Calculated properties

SevenNet-l3i5 (machine-learned potential) predicts that CuAgCl₆ in P312 has a formation energy of -0.18 eV/atom.
HSE06 predicts that RhIrCuW in I4̄m2 has a formation energy of -0.22 eV/atom.
r2SCAN+D3(BJ) predicts that AgLaOSe in P4/nmm has a formation energy of -2.24 eV/atom.
MACE-MPA-0 (machine-learned potential) gives FeBi2 in Pnnm (remark: doubtful: it relaxed to a cell whose proportions differ from the given one's by over 8%) a formation energy of 0.26 eV/atom.
vdW-DF-cx gives Zr2TeSe6 in C2/m (remark: doubtful: it includes the strain energy of another functional's geometry) a formation energy of -0.88 eV/atom.
HSE06 predicts that Zr2VTa in R-3m (remark: not the ground state; doubtful) has a formation energy of 0.03 eV/atom.
r2SCAN+D4 predicts that Si2SeS3 in P21 has a formation energy of -0.74 eV/atom.
SevenNet-0 (machine-learned potential) predicts that PbSn₂Ca₃Te₆ in C2/m has a formation energy of -0.99 eV/atom.
PBEsol gives AuBa in P6₃/mmc a formation energy of -0.60 eV/atom.
OFR2 predicts that In2Ga2PSb3 in Cm (remark: doubtful: it includes the strain energy of another functional's geometry) has a formation energy of -0.21 eV/atom.
AM05 gives HfPbSe₃ in P1̄ (remark: doubtful: it includes the strain energy of another functional's geometry) a formation energy of -0.88 eV/atom.
HSE06 gives Sc4AsSbPBi in P2/m a formation energy of -1.21 eV/atom.